First-principles data

Compound & Case & Method & Remark & lg(k/s⁻¹) for passage over the barrier from the adsorbed state at 100 °C & lg(k/s⁻¹) for passage over the barrier from the adsorbed state at 200 °C & lg(k/s⁻¹) for passage over the barrier from the adsorbed state at 300 °C & lg(k/s⁻¹) for passage over the barrier from the adsorbed state at 400 °C \\
\hline
α-cristobalite SiO₂(101) surface with 4.9 single silanol groups/nm² & reaction O-Sn(OMe)3* + H2O → O-Sn(OH)(OMe)2* + MeOH (co-reactant's ligand exchange; following O-H* + Sn(OMe)4 → O-Sn(OMe)3* + MeOH; the grafted Sn is bonded to one O and one OH of the surface), lateral cell size 1.63 nm² & transition-state theory on HSE06-D3(BJ)//r2SCAN+rVV10 & r2SCAN+rVV10 missed its lab check on barriers; the products lie above the transition state & 8.1 & 9.2 & 9.9 & 10.4 \\